Relaxed structures from a DFT study of the aqueous cleavage of the Ge-Si bond of GeH(SiH3)2-SiH3 (a cluster model of SiGe) by OH⁻ with N(CH3)4⁺; 3 further explicit waters, its parts already together

They can include metastable forms and fragments. Learned potentials proposed many of the starting structures.

The reactants' complex (4 C, 1 Ge, 29 H, 1 N, 4 O and 3 Si atoms, singlet), relaxed in B3LYP-D4 in a continuum of water:
42
pbc="F F F"
Si -1.761 -3.715 0.227
Ge 0.248 -2.429 0.37
Si 1.39 -2.901 2.415
Si 1.674 -2.882 -1.495
O -2.225 0.493 2.173
C 0.335 0.959 -2.326
N 0.901 1.935 -1.339
C 1.369 3.162 -2.06
C -0.16 2.311 -0.347
C 2.058 1.307 -0.62
O -2.774 3.03 1.929
O -2.943 -0.156 -0.261
O 0.286 0.668 2.891
H -2.692 -3.361 1.33
H -1.436 -5.162 0.335
H -2.449 -3.487 -1.071
H -0.119 -0.934 0.341
H 2.549 -1.988 2.595
H 0.481 -2.754 3.581
H 1.896 -4.299 2.391
H 2.053 -4.32 -1.511
H 0.985 -2.563 -2.773
H 2.916 -2.069 -1.416
H -2.765 0.051 2.843
H -0.495 1.442 -2.855
H 1.127 0.675 -3.029
H -0.023 0.081 -1.778
H 2.14 2.869 -2.783
H 1.782 3.862 -1.324
H 0.511 3.611 -2.576
H 0.266 3.025 0.366
H -0.998 2.765 -0.89
H -0.489 1.404 0.17
H 1.699 0.412 -0.101
H 2.456 2.033 0.098
H 2.821 1.038 -1.36
H -2.59 2.035 2.037
H -3.342 3.093 1.148
H -2.661 0.065 0.69
H -2.113 -0.355 -0.716
H 0.781 0.468 2.084
H -0.689 0.576 2.618

The products' complex (4 C, 1 Ge, 29 H, 1 N, 4 O and 3 Si atoms, singlet), relaxed in B3LYP-D4 in a continuum of water:
42
pbc="F F F"
Si -2.358 -1.823 1.2
Ge -1.462 -1.455 -1.003
Si 0.432 -2.892 -1.4
Si -5.275 0.824 -0.548
O -1.027 0.261 -1.202
C 3.33 -0.228 0.03
N 2.762 0.462 1.234
C 1.515 -0.247 1.671
C 2.43 1.882 0.886
C 3.768 0.438 2.344
O -2.572 1.623 -2.831
O -1.285 1.778 0.904
O 1.02 0.906 -2.696
H -2.833 -3.227 1.342
H -3.504 -0.921 1.492
H -1.317 -1.589 2.237
H -2.554 -1.829 -2.05
H 1.242 -2.396 -2.547
H -0.025 -4.274 -1.719
H 1.324 -2.971 -0.213
H -5.997 1.634 -1.562
H -4.672 -0.362 -1.196
H -6.235 0.383 0.494
H -4.219 1.651 0.082
H 3.556 -1.266 0.298
H 4.243 0.298 -0.273
H 2.586 -0.193 -0.773
H 0.792 -0.208 0.852
H 1.769 -1.286 1.91
H 1.115 0.264 2.554
H 3.35 2.387 0.57
H 2.012 2.368 1.776
H 1.695 1.878 0.073
H 3.997 -0.607 2.583
H 4.671 0.961 2.006
H 3.336 0.944 3.215
H -1.999 1.832 -3.582
H -1.989 1.08 -2.209
H -2.22 2.026 0.91
H -1.189 1.178 0.091
H 1.54 0.102 -2.839
H 0.246 0.614 -2.111

An intermediate (4 C, 1 Ge, 29 H, 1 N, 4 O and 3 Si atoms, singlet), relaxed in B3LYP-D4 in a continuum of water:
42
pbc="F F F"
Si 3.295 -0.363 -1.259
Ge 2.513 -0.702 0.981
Si 2.255 1.281 2.306
Si -1.077 -0.466 3.169
O 0.89 -1.556 0.8
C -0.38 1.566 -1.136
N -1.808 1.827 -0.766
C -2.544 0.524 -0.672
C -2.448 2.691 -1.81
C -1.859 2.524 0.56
O -0.167 -2.037 -1.639
O 1.341 -4.312 0.718
O 1.32 -4.272 -2.135
H 3.361 -1.659 -1.981
H 2.388 0.554 -1.994
H 4.655 0.235 -1.215
H 3.433 -1.71 1.714
H 1.181 2.154 1.777
H 3.545 2.024 2.226
H 1.994 0.961 3.731
H -0.862 -1.054 4.561
H -2.584 -0.702 3.092
H -1.133 0.999 3.585
H 0.24 -1.228 1.514
H 0.056 0.905 -0.381
H -0.357 1.085 -2.121
H 0.155 2.522 -1.164
H -3.588 0.734 -0.409
H -2.068 -0.087 0.104
H -2.486 0.021 -1.644
H -3.488 2.879 -1.517
H -2.409 2.164 -2.77
H -1.891 3.634 -1.869
H -1.323 3.476 0.473
H -1.379 1.883 1.308
H -2.91 2.697 0.822
H -0.074 -1.245 -2.188
H 0.186 -1.783 -0.746
H 1.155 -3.352 0.829
H 1.368 -4.424 -0.256
H 0.769 -3.452 -2.069
H 0.736 -4.936 -2.531

An intermediate (4 C, 1 Ge, 29 H, 1 N, 4 O and 3 Si atoms, singlet), relaxed in B3LYP-D4 in a continuum of water:
42
pbc="F F F"
Si 2.142 -1.912 3.257
Ge 1.542 -1.003 1.134
Si 3.214 -0.003 -0.242
Si 1.235 1.377 2.317
O 1.721 -2.812 0.089
C -1.405 0.82 -3.932
N -0.882 0.181 -2.681
C -0.664 1.234 -1.637
C -1.875 -0.824 -2.179
C 0.414 -0.512 -2.978
O -1.698 -0.425 3.944
O -2.592 -0.014 1.36
O -2.381 2.75 1.256
H 2.632 -3.319 3.221
H 3.212 -1.079 3.874
H 0.971 -1.878 4.178
H 0.043 -0.96 0.751
H 2.686 1.232 -0.883
H 4.353 0.401 0.627
H 3.755 -0.872 -1.325
H 2.468 2.134 2.744
H 0.505 2.404 1.485
H 0.423 1.39 3.595
H 1.074 -3.438 0.45
H -2.353 1.318 -3.697
H -1.559 0.039 -4.685
H -0.666 1.55 -4.283
H -0.295 0.75 -0.727
H -1.62 1.733 -1.44
H 0.074 1.951 -2.014
H -1.465 -1.294 -1.278
H -2.811 -0.303 -1.947
H -2.036 -1.574 -2.962
H 0.238 -1.258 -3.761
H 1.14 0.236 -3.317
H 0.763 -1.001 -2.062
H -1.301 -1.301 4.073
H -0.939 0.186 3.978
H -2.287 -0.218 2.276
H -1.879 -0.346 0.792
H -1.425 2.894 1.348
H -2.473 1.768 1.281
